DFT results

r2SCAN+rVV10 gives the perovskite modification of KNbO$_3$ (coherently strained (001) film, biaxial ε$_∥$ = 0%, R3m symmetry) (remark: not checked against measurements) an ECoN(Nb) of 5.4, a maximum Nb displacement from the ideal position of 0.18 angstrom and a maximum O displacement from the ideal position of 0.01 angstrom.
r2SCAN+rVV10 gives Hf$_{0.5}$Zr$_{0.5}$O$_2$:(In,Nb) in the polar Pca2₁ phase, on 12.5% and 12.5% of cation sites respectively (0 GPa, Hf$_{12}$Zr$_{12}$In$_4$Nb$_4$O$_{64}$ quasirandom supercell, single configuration) an ECN of Nb of 6.3, a mean bond distance of Nb to its bonded neighbours of 2.038 angstrom, an ECN of O of 3.3 and a mean bond distance of O to its bonded neighbours of 2.124 angstrom.
r2SCAN+rVV10 predicts that Hf$_{0.5}$Zr$_{0.5}$O$_2$ + 12.5 at.% Sc + 12.5 at.% Nb (cation basis), orthorhombic Pbca, antipolar (0 GPa, Hf$_{12}$Zr$_{12}$Sc$_4$Nb$_4$O$_{64}$ quasirandom supercell, single configuration) has an ECN of Nb of 6.6, a mean bond distance of Nb to its bonded neighbours of 2.047 angstrom, an ECN of O of 3.4 and a mean bond distance of O to its bonded neighbours of 2.123 angstrom.
r2SCAN+rVV10 predicts that tetragonal (P42/nmc) HfO2 with Ca on 3.12% of the cation sites and Nb on 6.25% of the cation sites (stress-free, one quasi-random Hf29Nb2CaO64 cell) (remark: the tetragonal cell is distorted, and is tetragonal only on average) has an ECN of Nb of 5.4, a mean bond distance of Nb to its bonded neighbours of 1.967 angstrom, an ECN of Hf of 6.8, a mean bond distance of Hf to its bonded neighbours of 2.139 angstrom, an ECN of Ca of 7.9 and a mean bond distance of Ca to its bonded neighbours of 2.356 angstrom.
r2SCAN+rVV10 gives Hf$_{0.5}$Zr$_{0.5}$O$_2$:(Ga,Nb) in the polar Pca2₁ phase, on 12.5% and 12.5% of cation sites respectively (0 GPa, Hf$_{12}$Zr$_{12}$Ga$_4$Nb$_4$O$_{64}$ quasirandom supercell, single configuration) an ECN of Nb of 6.1, a mean bond distance of Nb to its bonded neighbours of 2.026 angstrom, an ECN of O of 3.2 and a mean bond distance of O to its bonded neighbours of 2.094 angstrom.
r2SCAN+rVV10 predicts that Hf$_{0.5}$Zr$_{0.5}$O$_2$:(La,Nb) in the polar Pca2₁ phase, on 12.5% and 12.5% of cation sites respectively (0 GPa, Hf$_{12}$Zr$_{12}$La$_4$Nb$_4$O$_{64}$ quasirandom supercell, single configuration) has an ECN of Nb of 5.9, a mean bond distance of Nb to its bonded neighbours of 2.017 angstrom, an ECN of O of 3.1 and a mean bond distance of O to its bonded neighbours of 2.132 angstrom.
r2SCAN+rVV10 gives (Zn, Nb) co-doped SrTiO$_3$ perovskite (1 Zn and 2 Nb on Ti sites per 4 f.u.) (minimum-energy configuration among those examined, symmetry P1, at zero applied stress) (remark: not checked against measurements) an ECoN(Nb) of 5.7, a maximum Nb displacement from the ideal position of 0.12 angstrom, an average Ti–ligand bond length of 1.952 angstrom, a minimum bond length around Ti of 1.883 angstrom, an ECoN(Ti) of 5.7 and a maximum Ti displacement from the ideal position of 0.13 angstrom.
r2SCAN+rVV10 gives ZrO$_2$:(Mg,Nb) in the polar Pca2₁ phase, on 3.12% and 6.25% of cation sites respectively (0 GPa, Zr$_{29}$Nb$_2$MgO$_{64}$ quasirandom supercell, single configuration) an ECN of Nb of 6.5, a mean bond distance of Nb to its bonded neighbours of 2.044 angstrom, an ECN of Zr of 6.7, a mean bond distance of Zr to its bonded neighbours of 2.143 angstrom, an ECN of Mg of 6.3 and a mean bond distance of Mg to its bonded neighbours of 2.163 angstrom.
r2SCAN+rVV10 predicts that P21/c HfO$_2$ co-doped with 3.12% Nb on the cation sublattice and 1.56% N on the anion sublattice (0 GPa, Hf$_{31}$NbO$_{63}$N quasirandom supercell, single configuration) has an ECN of Nb of 6.3, a mean bond distance of Nb to its bonded neighbours of 2.056 angstrom, an ECN of Hf of 6.7, a mean bond distance of Hf to its bonded neighbours of 2.126 angstrom, an ECN of O of 3.4 and a mean bond distance of O to its bonded neighbours of 2.125 angstrom.
r2SCAN+rVV10 predicts that ZrO$_2$:(Ca,Nb) in the polar Pca2₁ phase, on 3.12% and 6.25% of cation sites respectively (0 GPa, Zr$_{29}$Nb$_2$CaO$_{64}$ quasirandom supercell, single configuration) has an ECN of Nb of 6.5, a mean bond distance of Nb to its bonded neighbours of 2.046 angstrom, an ECN of Zr of 6.7, a mean bond distance of Zr to its bonded neighbours of 2.144 angstrom, an ECN of Ca of 6.8 and a mean bond distance of Ca to its bonded neighbours of 2.302 angstrom.
r2SCAN+rVV10 predicts that antipolar orthorhombic (Pbca) Hf0.5Zr0.5O2 with Nb on 12.5% of the cation sites and N on 6.25% of the anion sites (stress-free, one quasi-random Hf14Zr14Nb4O60N4 cell) has an ECN of Nb of 6.7, a mean bond distance of Nb to its bonded neighbours of 2.076 angstrom, an ECN of Hf of 6.8, a mean bond distance of Hf to its bonded neighbours of 2.135 angstrom, an ECN of Zr of 6.8 and a mean bond distance of Zr to its bonded neighbours of 2.150 angstrom.
r2SCAN+rVV10 gives Hf$_{0.5}$Zr$_{0.5}$O$_2$:(Gd,Nb) in the polar Pca2₁ phase, on 12.5% and 12.5% of cation sites respectively (0 GPa, Hf$_{12}$Zr$_{12}$Gd$_4$Nb$_4$O$_{64}$ quasirandom supercell, single configuration) an ECN of Nb of 6.2, a mean bond distance of Nb to its bonded neighbours of 2.033 angstrom, an ECN of O of 3.3 and a mean bond distance of O to its bonded neighbours of 2.132 angstrom.
r2SCAN+rVV10 predicts that Hf$_{0.5}$Zr$_{0.5}$O$_2$:(Lu,Nb) in the polar Pca2₁ phase, on 12.5% and 12.5% of cation sites respectively (0 GPa, Hf$_{12}$Zr$_{12}$Lu$_4$Nb$_4$O$_{64}$ quasirandom supercell, single configuration) has an ECN of Nb of 6.3, a mean bond distance of Nb to its bonded neighbours of 2.039 angstrom, an ECN of O of 3.3 and a mean bond distance of O to its bonded neighbours of 2.128 angstrom.